DFT results

When hexagonal FeCo$_4$Ni (P6/mmm, hexagonal) is calculated with rVV10, the c$_{13}$ is 102.5 GPa, the c$_{33}$ is 379.5 GPa, the c$_{44}$ is 39.68 GPa, the maximum atom-resolved spin moment is 2.608 μ_B, the MAE per atom (> 0 for easy axis) is -0.062 meV/atom and the uniaxial magnetocrystalline anisotropy constant K$_u$ (positive for easy axis) is -0.878 MJ/m³.